DFT results

* U2Cu4Sb5 (space group #139): r2SCAN meta-GGA formation energy -0.28 eV per atom
* NpRh2Ge2 (space group #139): rVV10 formation energy -0.57 eV per atom
* ZnAt2 (space group I-42d): r²SCAN+rVV10 (remark: doubtful: it includes the strain energy of another functional's geometry) formation energy -0.71 eV per atom
* Cd3Hg2Se4Te (space group #160): BEEF-vdW formation energy -0.37 eV per atom
* Y5Ti3N8 (space group #166): r²SCAN+SOC (remark: doubtful: it includes the strain energy of another functional's geometry) formation energy -1.82 eV per atom
* La3Au2Sn4 (space group #12): GGA-PBEsol formation energy -0.80 eV per atom
* bulk Janus 2H-MoSSe: r²SCAN+rVV10 formation energy -0.64 eV per atom
* Ta2Nb3Ag (space group #65): r2SCAN meta-GGA formation energy 0.15 eV per atom
* CuV2Se6 (space group #12): MACE-MPA-0 (machine-learned potential) (remark: doubtful: it includes the strain energy of another functional's geometry) formation energy -0.44 eV per atom
* K2TiWN4 (space group #82): HSE06 hybrid DFT formation energy -0.83 eV per atom
* LaGaSbBi (space group #20): revTPSS (remark: doubtful: it includes the strain energy of another functional's geometry) formation energy -0.69 eV per atom
* Sc6CuAuAl4 (space group #139): GGA-PBEsol formation energy -0.49 eV per atom
* GaB4As3P2 (space group #160): HSE06 hybrid DFT (remark: doubtful: it includes the strain energy of another functional's geometry) formation energy -0.13 eV per atom
* Cu2ScAlO4 (space group R-3m): r2SCAN meta-GGA formation energy -2.40 eV per atom
* CIn4Cl6O (space group #160): rVV10 formation energy -0.87 eV per atom
* CsRhSe2 (space group #166): rSCAN (remark: doubtful: it includes the strain energy of another functional's geometry) formation energy -0.78 eV per atom
* TiTcPdAl (space group #216): GGA-PBEsol formation energy -0.66 eV per atom
* AgBiTe (space group #15): AM05 (remark: doubtful: it includes the strain energy of another functional's geometry) formation energy -0.01 eV per atom
* TiV2TaSi4 (space group #25): PET-OMAD-S (machine-learned potential) (remark: doubtful: it relaxed to a cell whose proportions differ from the given one's by over 8%) formation energy -0.43 eV per atom
* Ba2Mn3O5 (space group #71): GGA-PBEsol formation energy -1.93 eV per atom
* C14H4Se12 (space group #2): MACE-MPA-0 (machine-learned potential) (remark: doubtful: it includes the strain energy of another functional's geometry) formation energy 0.48 eV per atom
* Sr2RhAl (space group #160): HSE06 hybrid DFT formation energy -0.51 eV per atom
* V2Pd2GeSi (space group Pmc21): PET-OMat-S (machine-learned potential) formation energy -0.42 eV per atom
* PdNSe2F6 (space group #65): SevenNet-0 (machine-learned potential) (remark: doubtful: it includes the strain energy of another functional's geometry) formation energy -0.85 eV per atom
* Cu3AsS3Se (space group #38): HSE06 hybrid DFT (remark: doubtful: it includes the strain energy of another functional's geometry) formation energy -0.26 eV per atom
* Sr2TiIrO6 (space group #12): r²SCAN+D3(BJ) formation energy -2.70 eV per atom
* ZnY2Cu2 (space group #127): vdW-DF2 (remark: doubtful: it includes the strain energy of another functional's geometry) formation energy -0.34 eV per atom
* NiPtCuAl3 (space group #25): HSE06 hybrid DFT (remark: doubtful: it includes the strain energy of another functional's geometry) formation energy -0.34 eV per atom
* Ge2SnSSe5 (space group #8): rev-vdW-DF2 formation energy -0.21 eV per atom
* NaCu2LaP2 (space group #164): HSE06 hybrid DFT (remark: doubtful: it includes the strain energy of another functional's geometry) formation energy -0.83 eV per atom
* Co4ZnSi3 (space group #146): GGA-PBEsol formation energy -0.53 eV per atom
* LiNbCoAl (space group F-43m): PET-OMat-S (machine-learned potential) formation energy -0.34 eV per atom